Computed values

formula; case; method; remark; Hf-O distance of the bond formed in the reaction, in the product geometry [angstrom]
methylated amorphous SiO₂ as a model for SiOCH, with 2.8 Si–CH₃ nm⁻² and 1.4 OH nm⁻²; reaction O-H* + Hf(OiPr)4 → O-Hf(OiPr)3* + iPrOH (Hf(OiPr)4 = tetraisopropoxohafnium), 1.45 nm² periodic slab model; r²SCAN+rVV10; "one patch of a glass that a learned potential made; the slab may have a lower form"; 1.97
a-WO₃ with 4.1 OH/nm² (W native oxide model); reaction O-H* + HfCp(OMe)3 → O-Hf(C5H5)(OMe)2* + MeOH (HfCp(OMe)3 = (cyclopentadienyl)trimethoxohafnium), 1.46 nm² periodic slab model; r²SCAN+rVV10; one patch of a glass that a learned potential made; 2.13